## bare Pt(111), H2O adsorbed on a full inhibitor layer of acetylacetone (enol) (bound by Hacac → C5H7O2* + ½ H2; 2.4 per nm²), 1.67 nm² cell
r2SCAN+rVV10 results
remark: this method missed its lab check on layers' densities and losses
adsorption energy of the intact molecule, negative when bound: -0.46 eV

## a-HfO2 (6.7 OH/nm²), HfCl4 adsorbed on a full inhibitor layer of benzotriazole (bound by benzotriazole + OH* → C6H4N3* + H2O; 4.2 per nm²), less one molecule per cell,, simulation cell cross-section 1.19 nm²
r2SCAN+rVV10 results
remark: not checked against measurements; it binds more strongly between the inhibitors; one patch of a glass that a learned potential made
adsorption energy of the intact molecule, negative when bound: -1.13 eV

## bare tetragonal W2N(001), of the β-Mo2N type, HfCl4 adsorbed, 1.46 nm² cell
rev-vdW-DF2//r2SCAN+rVV10 results
remark: not checked against measurements; its electronic state is in doubt; the slab has a lower form
adsorption energy of the intact molecule, negative when bound: -4.01 eV

## bare (100) face of TiN, Mo(CO)6 adsorbed on a full inhibitor layer of 1,3-dimethylimidazol-2-ylidene (bound by IMe → C5H7N2* + ½ H2; 3.4 per nm²), simulation cell cross-section 1.78 nm²
optB88-vdW//r2SCAN+rVV10 results
remark: not checked against measurements; its electronic state is in doubt; the adsorbed precursor is ionized, so this holds only at about one per cell
adsorption energy of the intact molecule, negative when bound: -1.01 eV

## Mo(110) surface covered by half a monolayer of oxygen on triply coordinated sites in a (2×1) pattern, tricarbonyl(trimethylenemethane)ruthenium adsorbed on a full inhibitor layer of (dimethylamino)trimethylsilane (bound by SiMe3(NMe2) → SiC3H9* + C2H6N*; 1.1 per nm²), less one molecule per cell,, simulation cell cross-section 1.82 nm²
optB88-vdW//r2SCAN+rVV10 results
remark: not checked against measurements
adsorption energy of the intact molecule, negative when bound: -0.84 eV

## clean W(110) surface, WF6 adsorbed on a full inhibitor layer of bis(dimethylamino)dimethylsilane (bound by SiMe2(NMe2)2 → SiC4H12N* + C2H6N*; 1.3 per nm²), simulation cell cross-section 1.48 nm²
r2SCAN+rVV10 results
remark: not checked against measurements; the inhibitors move aside, over an unknown barrier
adsorption energy of the intact molecule, negative when bound: -1.24 eV

## disordered RuO2 layer on Ru(0001), with 3.8 OH per nm² (a model of ruthenium's native oxide), H2 adsorbed on a full inhibitor layer of bis(dimethylamino)dimethylsilane (bound by SiMe2(NMe2)2 + H* → SiC4H12N* + C2H7N; 1.9 per nm²), 1.57 nm² cell
r2SCAN+rVV10 results
remark: this method missed its lab check on layers' densities and losses; one patch of a glass that a learned potential made; the reference surface relaxed to a lower form
adsorption energy of the intact molecule, negative when bound: -0.06 eV

## clean Ru(0001) surface, HfCl4 adsorbed on a full inhibitor layer of octylphosphonic acid (bound by OctPO3H2 → PC8H18O3* + ½ H2; 5.7 per nm²), less one molecule per cell,, simulation cell cross-section 1.57 nm²
optB88-vdW//r2SCAN+rVV10 results
remark: not checked against measurements; the adsorbed precursor has a lower state, perhaps behind a barrier; the reference layer relaxed to a lower form
adsorption energy of the intact molecule, negative when bound: -0.74 eV

## clean Cu(111) surface, bis(cyclopentadienyl)nickel adsorbed on a full inhibitor layer of aniline (bound by aniline → C6H6N* + ½ H2; 5.4 per nm²), less one molecule per cell,, simulation cell cross-section 1.48 nm²
rev-vdW-DF2//r2SCAN+rVV10 results
remark: not checked against measurements
adsorption energy of the intact molecule, negative when bound: -0.52 eV

## amorphous SiO2 with 4.1 OH per nm², HfCl4 adsorbed on a full inhibitor layer of (tert-butyl)(dimethylamino)dimethylsilane (bound by SiMe2(tBu)(NMe2) + H* → SiC6H15* + C2H7N; 2.1 per nm²), 1.45 nm² cell
ωB97M-V//r2SCAN+rVV10 results
remark: not checked against measurements; one patch of a glass that a learned potential made; the slab has a lower form
adsorption energy of the intact molecule, negative when bound: -0.96 eV

## wurtzite ZnO(0001) surface hydroxylated with 5.6 OH/nm² at bridging sites, bis(cyclopentadienyl)ruthenium adsorbed, simulation cell cross-section 1.08 nm²
optB88-vdW//r2SCAN+rVV10 results
remark: not checked against measurements; the polar slab has an unscreened field
adsorption energy of the intact molecule, negative when bound: -0.79 eV

## Si0.5Ge0.5(100) terminated with OH on the Si atom and H on the Ge atom of every dimer, on alternate sides of the row, bis(ethylcyclopentadienyl)ruthenium adsorbed on a full inhibitor layer of (dimethylamino)trimethylsilane (bound by SiMe3(NMe2) + H* → SiC3H9* + C2H7N; 3.3 per nm²), less one molecule per cell,, simulation cell cross-section 1.22 nm²
rev-vdW-DF2//r2SCAN+rVV10 results
remark: not checked against measurements; one random arrangement of the alloy
adsorption energy of the intact molecule, negative when bound: -0.84 eV